Ti2WB2C2 (P-6m2, no. 187) | r2SCAN meta-GGA | theoretical band gap: 0.00 eV
Sb2Si3S6 (P-1, no. 2) | r2SCAN with spin-orbit coupling | VBM spin splitting (r2SCAN): 0.000 meV | r²SCAN linear spin-splitting constant α_VBM: 0.00 eV Å | Rashba-like share of the spin pattern at the top of the valence band (r2SCAN meta-GGA): 0.00 % | spin splitting at the bottom of the conduction band with the r2SCAN meta-GGA: 0.000 meV | coefficient of the k-linear term in the conduction-band-edge spin splitting calculated with r2SCAN: 0.00 eV Å
CaVO3F (P21/m, no. 11) | r2SCAN meta-GGA | formation energy per atom: -3.13 eV/atom
Tc2SBr2Cl4 (C2/m, no. 12), (10-1) surface plane | r2SCAN+rVV10 | electron work function: 6.55 eV